Calculated properties

[DFT (PBEsol)] B19 WIr in Pmma, (110) surface, 8.2 Å film: calculated electronic band gap = 0.00 eV
[hybrid DFT (HSE06)] IrRhAl2 in Fm-3m: calculated electronic band gap = 0.00 eV